With r2SCAN+rVV10, we obtain for a rearranged form of amorphous SiO2 with free OH, after adsorbing 5.5 HCl per nm² (1.45 nm² cell) (remark: a rebuilt layer, which a real surface needn't reach; from a provisional projection; one patch of a glass that a learned potential made) an arithmetic mean of the Cl-Si ICOHP over added Cl atoms bonded to 1 Si of -8.14 eV and a mean Cl-Si bond order (ICOBI) for added Cl bonded to 1 Si of 0.91.